First-principles data

[HSE06 on r²SCAN geometries] amorphous In-Ga-O with In:Ga = 1:1, O atom (bonded to 3 Ga; 2.73 Å from the defect) at an O vacancy (charge +2; the missing O was bonded to 1 In and 3 Ga; nearest metals Ga at 2.2 Å, Ga at 2.3 Å, Ga at 2.3 Å, In at 2.7 Å and Ga at 3.0 Å) (remark: such values missed their lab check; a learned potential made the glass): ¹⁷O C_Q = 6.34 MHz